Simulation summary

[PBE0-D3(BJ)//ωB97X-D3(BJ)] the gas-phase ion-pair formation e⁻ + Cu(OH)(iPr-amd) → Cu(iPr-amd)⁺ + OH⁻ + e⁻, iPr-amd: N,N'-diisopropylacetamidinato (remark: not checked against measurements): thermochemical threshold energy at 0 K = 8.25 eV